DFT (PBEsol) gives W2MoSi6 [C2/m] a D(E) averaged from about 0.2 eV below to about 0.2 eV above EF of 0.086 states/eV per atom.
DFT (r2SCAN) predicts that the (11-20) surface of WSiC2 [P3m1] (9.3 Å film) has a D(E) averaged from about 0.2 eV below to about 0.2 eV above EF of 0.327 states/eV per atom.
DFT (r2SCAN) predicts that a (10-11) slab of rhombohedral calcium subnitride [No. 166] (slab thickness = 9.1 Å) has a D(E) averaged from about 0.2 eV below to about 0.2 eV above EF of 0.348 states/eV per atom.
DFT (r2SCAN) predicts that a (001) slab of tetragonal strontium copper oxide (Sr2CuO4) [No. 139] (slab thickness = 18.1 Å) (remark: doubtful) has a D(E) averaged from about 0.2 eV below to about 0.2 eV above EF of 0.268 states/eV per atom.
DFT (LDA) predicts that a (11-20) slab of rhombohedral Co-Pd compound CoPd [No. 166] (slab thickness = 4.0 Å) has a D(E) averaged from about 0.2 eV below to about 0.2 eV above EF of 1.823 states/eV per atom, an electron spin polarization in an energy window around EF of -79.37 % and a maximum local spin moment of 2.054 μB.
DFT (PBE) predicts that a (100) slab of tetragonal Pt-Pb compound PtPb4 [No. 125] (slab thickness = 13.4 Å) has a D(E) averaged from about 0.2 eV below to about 0.2 eV above EF of 0.548 states/eV per atom.
In experiments on MnAlGe (P4/nmm), the ordered moment is 1.7 μB (Cu2Sb type, for Mn, M(I) site). DFT (r2SCAN) predicts that Cu2Sb-type MnAlGe [P4/nmm] has a D(E) averaged from about 0.2 eV below to about 0.2 eV above EF of 0.344 states/eV per atom, an electron spin polarization in an energy window around EF of 40.45 % and a maximum local spin moment of 2.432 μB.
DFT (PBE) predicts that hcp Al [P63/mmc] has a D(E) averaged from about 0.2 eV below to about 0.2 eV above EF of 0.413 states/eV per atom and a Fermi velocity averaged over the Fermi surface of 15.13 10⁵ m/s.
DFT (r2SCAN) gives orthorhombic Ge3Si2C [No. 44] a D(E) averaged from about 0.2 eV below to about 0.2 eV above EF of 0.031 states/eV per atom.
DFT (LDA) predicts that a thin film exposing the (11-20) face of calcium aluminum silicide (CaAl2Si2) (ca. 8 Å thick, outermost calcium exchanged for yttrium) has a D(E) averaged from about 0.2 eV below to about 0.2 eV above EF of 0.472 states/eV per atom.
DFT (PBEsol) predicts that trigonal Sn2Si3C4Ge [No. 156] has a D(E) averaged from about 0.2 eV below to about 0.2 eV above EF of 0.112 states/eV per atom.
DFT (r2SCAN) predicts that a (10-10) slab of trigonal gold copper antimonide (AuCuSb2) [No. 164] (slab thickness = 3.7 Å) has a D(E) averaged from about 0.2 eV below to about 0.2 eV above EF of 0.230 states/eV per atom.